Simulation summary

transition-state theory on rev-vdW-DF2//r²SCAN+rVV10 (no better than guessing on published processes) run on bare Mo(110) vs. AlN(0001) with θ(NH2) = 0.75 and θ(NH3) = 0.25 per top Al atom, initial uptake of MoO2Cl2 after the inhibitor butylphosphonic acid (100 Pa; a layer with a one-molecule gap in each cell wherever it stays), partial pressure of the precursor: 10 Pa (remark: this method missed its lab check on sticking probabilities; first steps on ideal surfaces, not a film's selectivity; the limits are for a further step that takes 1 s or no time; this approach missed its lab check on selectivity) finished: lower limit of log10 of the uptake-rate ratio Mo(110)/AlN at 250 °C = -10.3, upper bound for the uptake rate on Mo(110) relative to that on AlN, as log10, at 250 °C = -7.1